cubic Ca2ZnAl (#225) was studied in DFT-r2SCAN, where its volume-specific absorption cross-section σ_abs/V of a small sphere in H₂O (400–700 nm) equals 22 μm²/μm³ and its volume-specific absorption cross-section σ_abs/V of a small sphere in H₂O (700–1350 nm) equals 9.7 μm²/μm³.